CdInAlO4 (Cm), neutral Al-on-In antisite, under -1.6% of biaxial strain in the (11-20) plane (on the ordered crystal's own axes), 28-atom cell, from the pure elements; DFT-PBEsol (remark: doubtful); formation energy: -2.87 eV
ordered GeS0.25Se0.75 (Pm), neutral Se_Ge defect (site 3 of 4), 32-atom simulation cell, with respect to the elemental phases; rVV10; formation energy: 1.69 eV
WMoSeTe3 (P3m1), neutral Va_Te defect (site 1 of 3), 24-atom simulation cell, with respect to the elemental phases; PW91 (remark: doubtful: it includes the strain energy of another functional's geometry); formation energy: 2.23 eV
Fe-Co-Pt compound FeCo2Pt (Pmmm), neutral Va_Co defect, 32-atom simulation cell, with respect to the elemental phases; DFT-PBEsol; formation energy: 1.66 eV
Mo4Se4TeS3 (Cm), neutral Va_S defect (site 3 of 3), 24-atom simulation cell, with respect to the elemental phases; DFT (LDA) (remark: doubtful: it includes the strain energy of another functional's geometry); formation energy: 3.86 eV
Mo4S3Se3Te2 (Pm), neutral Va_Te defect (site 1 of 2), 24-atom simulation cell, with respect to the elemental phases; PBE+D3(BJ); formation energy: 2.14 eV
Hf2SSe2Te (Pm), neutral Se_S defect, 24-atom simulation cell, with respect to the elemental phases; r2SCAN+D3(BJ); formation energy: 0.48 eV
hafnium cobalt germanide Hf4Co7Ge6 (Im-3m), neutral Va_Hf defect, 34-atom simulation cell, with respect to the elemental phases; DFT-PBE (remark: doubtful: it includes the strain energy of another functional's geometry); formation energy: 2.71 eV
Zn2SiGeAs4 (I-4), neutral Va_Zn defect (site 1 of 2), 40-atom simulation cell, with respect to the elemental phases; DFT-PBE (remark: doubtful); formation energy: 1.98 eV
Mg3Zn5O8 (P3m1), neutral O vacancy (site 7 of 8), 48-atom cell, from the pure elements; DFT-r2SCAN (remark: doubtful: it includes the strain energy of another functional's geometry); formation energy: 4.15 eV
magnesium cadmium zinc oxide MgCdZnO3 (P21/m), neutral Zn_Mg defect, 24-atom simulation cell, with respect to the elemental phases; DFT-r2SCAN; formation energy: 2.88 eV
indium gallium aluminum antimonide In3GaAl2Sb6 (Cm), neutral Va_Sb defect (site 6 of 6), 36-atom simulation cell, with respect to the elemental phases; RPBE (remark: doubtful: it includes the strain energy of another functional's geometry); formation energy: 2.09 eV
TaNbCN (R3m), neutral C interstitial, 28-atom cell, from the pure elements; PET-MAD-S 1.6 (machine-learned potential); formation energy: 3.94 eV
ordered AlAs0.5Sb0.5 (P3m1), neutral Va_Sb defect, 36-atom simulation cell, with respect to the elemental phases; r2SCAN+rVV10 (remark: doubtful: it includes the strain energy of another functional's geometry); formation energy: 3.20 eV
CuPt-ordered Ga0.5In0.5As (R3m), neutral Va_Ga defect, 28-atom simulation cell, with respect to the elemental phases; DFT-r2SCAN (remark: doubtful); formation energy: 2.94 eV
sodalite-type Ca4Al6O12S (I-43m), neutral Va_Al defect, 46-atom simulation cell, with respect to the elemental phases; DFT-PBE; formation energy: 12.62 eV
Ge2SiN4 (Cc), neutral Va_N defect (site 2 of 4), 28-atom simulation cell, with respect to the elemental phases; r2SCAN+D3(BJ) (remark: doubtful: it includes the strain energy of another functional's geometry); formation energy: 3.71 eV
WC-type NbN, neutral Va_N defect, supercell size: 36 atoms, chemical potential limit: Nb-rich; PET-OMat-S (machine-learned potential); formation energy: 1.30 eV
Bi2InSbTe6, neutral Va_Bi defect (site 1 of 2) in a sheet, 20-atom simulation cell, with respect to the elemental phases; MACE-MPA-0 (machine-learned potential); formation energy: 1.77 eV
GaAlNAs (P3m1), neutral H_i defect, 36-atom simulation cell, with respect to the elemental phases; DFT-PBE; formation energy: -0.04 eV
Sb2SSeTe, neutral Va_Te defect (3-fold site) in a sheet, 20-atom simulation cell, with respect to the elemental phases; DFT-PBE; formation energy: 1.11 eV
cuprite (Cu2O), neutral Va_Cu defect, supercell size: 24 atoms, chemical potential limit: O-rich; PBE+D3(BJ) (remark: doubtful: it includes the strain energy of another functional's geometry); formation energy: -0.29 eV
gallium aluminum phosphide Ga5AlP6 (P1), neutral P_Ga defect (site 5 of 5), 24-atom simulation cell, with respect to the elemental phases; revPBE (remark: doubtful: it includes the strain energy of another functional's geometry); formation energy: 2.60 eV
molybdenum boride MoB2 (P63/mmc), neutral Va_Mo defect, supercell size: 48 atoms, chemical potential limit: B-rich; DFT-r2SCAN; formation energy: 1.86 eV
silver bismuth sulfide AgBiS2 (R-3m), neutral Bi_Ag defect, 28-atom simulation cell, with respect to the elemental phases; PBEsol+D3(BJ) (remark: doubtful: it includes the strain energy of another functional's geometry); formation energy: 0.50 eV
Cu-Al-Sn compound Cu2AlSn (P-6m2), neutral Cu_Al defect, 32-atom simulation cell, with respect to the elemental phases; PET-OMAD-S (machine-learned potential); formation energy: 1.14 eV
Cu-Al compound Cu2Al3 (P-3m1), neutral C_i defect, supercell size: 30 atoms, chemical potential limit: Al-rich; MACE-MPA-0 (machine-learned potential); formation energy: 1.99 eV
Ge2Si5 (P1), neutral Si vacancy (site 1 of 10), 28-atom cell, Si-rich; DFT-PBEsol; formation energy: 2.96 eV
SnWO4 (I41md), neutral Sn vacancy, 24-atom cell, from the pure elements; DFT-PBEsol; formation energy: 0.37 eV
lanthanum rhenium oxide La2ReO5 (P4/n), neutral Li_i defect, 32-atom simulation cell, with respect to the elemental phases; DFT-PBEsol; formation energy: -0.31 eV
ordered In0.5Ga0.5Te (P-6m2), neutral Va_In defect, 32-atom simulation cell, with respect to the elemental phases; PBE+D3(BJ) (remark: doubtful); formation energy: 1.68 eV
BaPbNb2O6 (P4/mmm), neutral O vacancy (site 2 of 2), 30-atom cell, from the pure elements; RPBE (remark: doubtful: it includes the strain energy of another functional's geometry); formation energy: 4.87 eV